Computed values

Calculations on the gas-phase EI fragmentation MoHF + e⁻ → [MoH]⁺ + F + 2e⁻ with r²SCAN-D4//ωB97X-D3(BJ) (remark: not checked against measurements) yield a thermochemical reaction threshold ΔE(0 K) of 12.97 eV.

With r²SCAN-D4//ωB97X-D3(BJ), we obtain for the gas-phase dissociative electron attachment e⁻ + 4-MeC6H4NH2 → C6H6N (SMILES Nc1cc[c]cc1) + CH3⁻ (parent molecule: 4-methylaniline) (remark: not checked against measurements) a thermochemical reaction threshold ΔE(0 K) of 4.19 eV.

Calculations on the gas-phase ion-pair formation e⁻ + TiPhCl3 → TiCl3⁻ + Ph⁺ + e⁻ with r²SCAN-D4//ωB97X-D3(BJ) (remark: not checked against measurements) yield a thermochemical reaction threshold ΔE(0 K) of 9.11 eV.

Calculations on the formation of the CF3CFCF2CF2CF3⁺/F⁻ ion pair (cation rearranged) in electron collisions with free C5F12 molecules (parent molecule: perfluoropentane) with B2GP-PLYP-D3(BJ)//ωB97X-D3(BJ) (remark: not checked against measurements) yield a thermochemical reaction threshold ΔE(0 K) of 10.74 eV.

With PBE0-D3(BJ)//ωB97X-D3(BJ), we obtain for the gas-phase dissociative ionization e⁻ + Sn(nBu)Cl2 → Sn(nBu)Cl⁺ + Cl + 2 e⁻ (remark: not checked against measurements) a thermochemical reaction threshold ΔE(0 K) of 10.41 eV.

Calculations on the gas-phase dissociative electron attachment e⁻ + MoO(OH)2 → MoO(OH)⁻ + OH with PBE0-D3(BJ)//ωB97X-D3(BJ) (remark: not checked against measurements; a ground state's spin is unsure) yield a thermochemical reaction threshold ΔE(0 K) of 3.45 eV.

With r²SCAN-D4//ωB97X-D3(BJ), we obtain for the gas-phase dissociative ionization e⁻ + Hf(NMe2)3 → Hf(NMe2)2 + NMe2⁺ + 2 e⁻ (remark: not checked against measurements; a ground state's spin is unsure; the ion is taken intact, though it has a lower isomer) a thermochemical reaction threshold ΔE(0 K) of 12.53 eV.

With ωB97M-V//ωB97X-D3(BJ), we obtain for dissociative attachment (e + AlH → Al + H⁻, gas phase) (remark: not checked against measurements) a thermochemical reaction threshold ΔE(0 K) of 2.35 eV.

With CCSD(T)//ωB97X-D3(BJ), we obtain for the gas-phase dissociative ionization e⁻ + TeCl(NHMe) → TeCl + NHMe⁺ (rearranged) + 2 e⁻ (remark: not checked against measurements) a thermochemical reaction threshold ΔE(0 K) of 8.17 eV.

With r²SCAN-D4//ωB97X-D3(BJ), we obtain for the gas-phase electron-impact dissociative ionization MoFCl5 + e⁻ → Cl⁺ + MoFCl4 + 2e⁻ (remark: not checked against measurements) a thermochemical reaction threshold ΔE(0 K) of 14.78 eV.

With ωB97M-V//ωB97X-D3(BJ), we obtain for the gas-phase dissociative ionization e⁻ + SnCl4(NMe3) → SnCl3(NMe3) + Cl⁺ + 2 e⁻ (remark: not checked against measurements) a thermochemical reaction threshold ΔE(0 K) of 16.35 eV.

Calculations on the gas-phase ion-pair formation e⁻ + SnCl3(OMe) → SnCl2(OMe)⁺ + Cl⁻ + e⁻ with PBE0-D3(BJ)//ωB97X-D3(BJ) (remark: not checked against measurements) yield a thermochemical reaction threshold ΔE(0 K) of 8.33 eV.

With ωB97M-V//ωB97X-D3(BJ), we obtain for the gas-phase dissociative ionization e⁻ + WF5(SMe) → WF5 + SMe⁺ + 2 e⁻ (remark: not checked against measurements) a thermochemical reaction threshold ΔE(0 K) of 11.32 eV.

Calculations on the gas-phase ion-pair formation e⁻ + Hf(OMe)4(OH2) → Hf(OMe)4⁻ + H2O⁺ + e⁻ with ωB97M-V//ωB97X-D3(BJ) (remark: not checked against measurements) yield a thermochemical reaction threshold ΔE(0 K) of 13.69 eV.

Calculations on the GeCl2I + I⁻ channel of DEA to gaseous GeCl2I2 with r²SCAN-D4//ωB97X-D3(BJ) (remark: not checked against measurements) yield a thermochemical reaction threshold ΔE(0 K) of -0.68 eV.

Calculations on the gas-phase dissociative electron attachment e⁻ + tBuCOOH → tBu + HOCO⁻ (parent molecule: pivalic acid) with PBE0-D3(BJ)//ωB97X-D3(BJ) (remark: not checked against measurements) yield a thermochemical reaction threshold ΔE(0 K) of 2.36 eV.

Calculations on the gas-phase electron-impact dissociative ionization IrOF + e⁻ → O⁺ + IrF + 2e⁻ with ωB97M-V//ωB97X-D3(BJ) (remark: not checked against measurements; includes a large, rough spin-orbit shift) yield a thermochemical reaction threshold ΔE(0 K) of 19.29 eV.

Calculations on the gas-phase dissociative ionization e⁻ + SiHMe2 → SiMe2⁺ + H + 2 e⁻ with CCSD(T)//ωB97X-D3(BJ) (remark: not checked against measurements) yield a thermochemical reaction threshold ΔE(0 K) of 10.63 eV.

With B2GP-PLYP-D3(BJ)//ωB97X-D3(BJ), we obtain for the LaO + F⁻ channel of DEA to gaseous LaOF (remark: not checked against measurements) a thermochemical reaction threshold ΔE(0 K) of 2.68 eV.

With ωB97M-V//ωB97X-D3(BJ), we obtain for the gas-phase ion-pair formation e⁻ + GeMe3(NSi2H6) → GeMe3⁺ + NSi2H6⁻ + e⁻ (remark: not checked against measurements) a thermochemical reaction threshold ΔE(0 K) of 7.44 eV.

With PBE0-D3(BJ)//ωB97X-D3(BJ), we obtain for the gas-phase ion-pair formation e⁻ + AlMe2(NSi2H6) → AlMe(NSi2H6)⁺ (rearranged) + CH3⁻ + e⁻ (remark: not checked against measurements) a thermochemical reaction threshold ΔE(0 K) of 9.65 eV.

Calculations on the gas-phase ion-pair formation e⁻ + Mg(OH)(OEt) → Mg(OH)⁻ + OEt⁺ (rearranged) + e⁻ with CCSD(T)//ωB97X-D3(BJ) (remark: not checked against measurements) yield a thermochemical reaction threshold ΔE(0 K) of 9.31 eV.

Calculations on the gas-phase dissociative electron attachment e⁻ + GaMe2(tBu) → GaMe(tBu)⁻ + CH3 with ωB97M-V//ωB97X-D3(BJ) (remark: not checked against measurements) yield a thermochemical reaction threshold ΔE(0 K) of 2.07 eV.

Calculations on the gas-phase dissociative ionization e⁻ + AsH2(NEtMe) → AsH2 + NEtMe⁺ (rearranged) + 2 e⁻ with CCSD(T)//ωB97X-D3(BJ) (remark: not checked against measurements) yield a thermochemical reaction threshold ΔE(0 K) of 7.48 eV.